DFT results

## amorphous-like RuO₂ layer on Ru(0001) with 3.8 surface OH per nm² (modelling Ru's native oxide), reaction Hf(NMe2)4 → C8H23HfN4* + H* (by C-H scission; Hf(NMe2)4 = tetrakis(dimethylamido)hafnium), in-plane cell area 1.57 nm², pressure of the gas 10 Pa
transition-state theory on optB88-vdW//r2SCAN+rVV10 results
remark: r2SCAN+rVV10 missed its lab check on sticking probabilities; a structure isn't fully relaxed; includes a change of the surface's moments; includes a rearrangement of the surface; its electronic state is in doubt; one patch of a glass that a learned potential made; with estimated vibrations
log10 of the forward rate constant from the adsorbed state (s⁻¹) at 250 °C: 4.3

## cubic tungsten (W) [Im-3m, cubic], H interstitial at the (112) coherent twin boundary
r²SCAN results
Q_Bader(H), lowest-energy fault site: -0.49 e
distance between hydrogen and its closest atom at the energetically most favorable site in the fault: 1.958 angstrom
hydrogen Bader net charge away from the fault (bulk-like site): -0.59 e
H nearest-neighbour distance far from the fault plane: 1.834 angstrom
relaxation volume at a bulk-like site far from the fault plane: 2.7 Å³

## an O vacancy in amorphous Ga-Zn oxide (Ga:Zn = 5:1), 174-atom sample no. 7, Fermi level at the conduction band minimum, against ½O2
HSE06 results
remark: a learned potential made the glass; not checked against measurements
formation energy of the energetically most favourable site, charge +2: 3.72 eV
formation energy of the energetically most favourable site, charge 0: 2.96 eV

## free-standing monolayer 2H-WSe₂ with W replacing Se next to a vacancy of Se in the opposite Se plane
rev-vdW-DF2 results
most stable charge state for EF at midgap: 0.00 e